Computed values

r2SCAN+rVV10 gives PrCu2Si2 (space group I4/mmm) a width of the hyperbolic energy window of 0.00 eV, a chroma in the L*a*b* color space of 3, a CIELAB lightness of 76, an a* (redness/greenness) of 3, a CIELAB b* of 2 and a smallest principal plasma frequency ħω_p of 5.26 eV.
r2SCAN+rVV10 gives orthorhombic CaCuAl4 (space group No. 63) a width of the hyperbolic energy window of 0.00 eV, a chroma in the L*a*b* color space of 1, a CIELAB lightness of 84, an a* (redness/greenness) of 0.00, a CIELAB b* of -1 and a smallest principal plasma frequency ħω_p of 3.66 eV.
r2SCAN meta-GGA gives cubic TiNiZn3 (space group No. 221) a width of the hyperbolic energy window of 0.00 eV, a chroma in the L*a*b* color space of 7, a CIELAB lightness of 75.8, an a* (redness/greenness) of -5, a CIELAB b* of 5 and a smallest principal plasma frequency ħω_p of 2.84 eV.
r2SCAN meta-GGA predicts that tetragonal Ag2CuAsTe4 (space group No. 82) has a width of the hyperbolic energy window of 0.00 eV, a chroma in the L*a*b* color space of 5, a CIELAB lightness of 68, an a* (redness/greenness) of -3, a CIELAB b* of 3 and a solar-weighted absorptance of a planar surface of 63 %.
r2SCAN meta-GGA predicts that Co2TiSi (space group Fm-3m) has a width of the hyperbolic energy window of 0.00 eV, a chroma in the L*a*b* color space of 9, a CIELAB lightness of 74, an a* (redness/greenness) of -1, a CIELAB b* of -9 and a smallest principal plasma frequency ħω_p of 2.98 eV.
r2SCAN meta-GGA predicts that A15 Zr3Au has a width of the hyperbolic energy window of 0.00 eV, a chroma in the L*a*b* color space of 7, a CIELAB lightness of 86, an a* (redness/greenness) of -1, a CIELAB b* of 7 and a smallest principal plasma frequency ħω_p of 3.74 eV.
r2SCAN meta-GGA predicts that orthorhombic Ca2MgPd2 (space group No. 71) has a width of the hyperbolic energy window of 0.00 eV, a chroma in the L*a*b* color space of 12, a CIELAB lightness of 79, an a* (redness/greenness) of 9, a CIELAB b* of 7 and a smallest principal plasma frequency ħω_p of 4.57 eV.
r2SCAN meta-GGA gives ZrAl3-type Pd3In (space group No. 139) a width of the hyperbolic energy window of 0.00 eV, a chroma in the L*a*b* color space of 6.6, a CIELAB lightness of 84, an a* (redness/greenness) of 0.00, a CIELAB b* of 7 and a smallest principal plasma frequency ħω_p of 3.14 eV.
r2SCAN+rVV10 gives tetragonal ZnSiBi2 (space group No. 115) a width of the hyperbolic energy window of 0.00 eV, a chroma in the L*a*b* color space of 8, a CIELAB lightness of 70, an a* (redness/greenness) of 0.00, a CIELAB b* of -8 and a smallest principal plasma frequency ħω_p of 1.64 eV.
r2SCAN meta-GGA predicts that monoclinic Rh3Bi2S2 (space group No. 12) has a width of the hyperbolic energy window of 0.00 eV, a chroma in the L*a*b* color space of 3, a CIELAB lightness of 76.7, an a* (redness/greenness) of 0.00, a CIELAB b* of 3 and a smallest principal plasma frequency ħω_p of 1.86 eV.
r2SCAN meta-GGA predicts that Li2AgAl2 (space group R-3m) has a width of the hyperbolic energy window of 0.00 eV, a chroma in the L*a*b* color space of 2, a CIELAB lightness of 80, an a* (redness/greenness) of -2, a CIELAB b* of 1 and a smallest principal plasma frequency ħω_p of 5.73 eV.
r2SCAN meta-GGA gives LaIr (space group P63/mmc) a width of the hyperbolic energy window of 0.00 eV, a chroma in the L*a*b* color space of 3, a CIELAB lightness of 74, an a* (redness/greenness) of -3, a CIELAB b* of 0.0 and a smallest principal plasma frequency ħω_p of 3.18 eV.
r2SCAN meta-GGA predicts that hexagonal TaV2W2Si10 (space group No. 180) has a width of the hyperbolic energy window of 0.00 eV, a chroma in the L*a*b* color space of 3, a CIELAB lightness of 76.7, an a* (redness/greenness) of -1, a CIELAB b* of 3 and a smallest principal plasma frequency ħω_p of 1.46 eV.
r2SCAN meta-GGA gives PaSc2Fe (space group Pnma) a width of the hyperbolic energy window of 0.00 eV, a chroma in the L*a*b* color space of 3, a CIELAB lightness of 77.3, an a* (redness/greenness) of 1, a CIELAB b* of 3 and a smallest principal plasma frequency ħω_p of 1.54 eV.
r2SCAN meta-GGA gives cubic Tb4PdGa12 (space group No. 229) a width of the hyperbolic energy window of 0.00 eV, a chroma in the L*a*b* color space of 2, a CIELAB lightness of 83, an a* (redness/greenness) of 0.00, a CIELAB b* of -2 and a smallest principal plasma frequency ħω_p of 3.66 eV.
r2SCAN meta-GGA predicts that orthorhombic CaYSi2 (space group No. 59) has a width of the hyperbolic energy window of 0.00 eV, a chroma in the L*a*b* color space of 5, a CIELAB lightness of 67, an a* (redness/greenness) of 2, a CIELAB b* of -5 and a smallest principal plasma frequency ħω_p of 1.38 eV.
r2SCAN meta-GGA predicts that La6Rh3Pd (space group P21/m) has a width of the hyperbolic energy window of 0.00 eV, a chroma in the L*a*b* color space of 2, a CIELAB lightness of 74, an a* (redness/greenness) of 2, a CIELAB b* of 0.0 and a smallest principal plasma frequency ħω_p of 1.80 eV.
r2SCAN meta-GGA predicts that orthorhombic Y2SbSe (space group No. 59) has a width of the hyperbolic energy window of 0.00 eV, a chroma in the L*a*b* color space of 8, a CIELAB lightness of 59, an a* (redness/greenness) of -3, a CIELAB b* of -8 and a smallest principal plasma frequency ħω_p of 3.84 eV.
r2SCAN meta-GGA predicts that Cr5Se8 (space group C2/m) has a width of the hyperbolic energy window of 0.00 eV, a chroma in the L*a*b* color space of 3, a CIELAB lightness of 65, an a* (redness/greenness) of 1, a CIELAB b* of -3 and a smallest principal plasma frequency ħω_p of 1.69 eV.
r2SCAN+rVV10 gives tetragonal MoAlSi (space group No. 107) a width of the hyperbolic energy window of 0.00 eV, a chroma in the L*a*b* color space of 10, a CIELAB lightness of 66, an a* (redness/greenness) of 5, a CIELAB b* of -8 and a smallest principal plasma frequency ħω_p of 3.00 eV.
r2SCAN meta-GGA predicts that orthorhombic LuMoSi (space group No. 62) has a width of the hyperbolic energy window of 0.00 eV, a chroma in the L*a*b* color space of 1, a CIELAB lightness of 77, an a* (redness/greenness) of 1, a CIELAB b* of -1 and a smallest principal plasma frequency ħω_p of 2.37 eV.
r2SCAN meta-GGA gives tetragonal BaLaBi (space group No. 139) a width of the hyperbolic energy window of 0.02 eV, a chroma in the L*a*b* color space of 3, a CIELAB lightness of 67, an a* (redness/greenness) of -2, a CIELAB b* of -2 and a smallest principal plasma frequency ħω_p of 0.98 eV.
r2SCAN meta-GGA gives monoclinic NbTe2 (space group C2/m) a width of the hyperbolic energy window of 0.00 eV, a chroma in the L*a*b* color space of 1, a CIELAB lightness of 71, an a* (redness/greenness) of 0.00, a CIELAB b* of -1 and a smallest principal plasma frequency ħω_p of 1.22 eV.
r2SCAN+rVV10 predicts that Y3MgAl2 (space group P-3m1) has a width of the hyperbolic energy window of 0.00 eV, a chroma in the L*a*b* color space of 1, a CIELAB lightness of 81, an a* (redness/greenness) of 1, a CIELAB b* of 0.0 and a smallest principal plasma frequency ħω_p of 2.59 eV.